Computed values

r2SCAN predicts that an O atom (bonded to 1 In and 2 Ga; 2.56 Å from the defect) at interstitial H (charge +1; as a hydroxyl; nearest metals Ga at 2.4 Å, Ga at 2.6 Å, In at 2.7 Å, In at 2.8 Å and In at 2.8 Å) in amorphous InGaZnO4 (remark: such values missed their lab check; a learned potential made the glass) has a ¹⁷O C_Q of 5.82 MHz and an electric-field-gradient (EFG) asymmetry η of 0.61.